DFT results

Q: What does HISS give for an O vacancy near the interface of amorphous ZrO2 on amorphous Al2O3 (5.4 Å into the amorphous ZrO2 from interface 1) (remark: one site in one model; shallow levels aren't counted; a lower structure may be missing)?
A: The thermodynamically stable charge state with EF at the valence band maximum of amorphous ZrO2 is 2 e and the q at EF = E_CBM of amorphous ZrO2 is 0.00 e.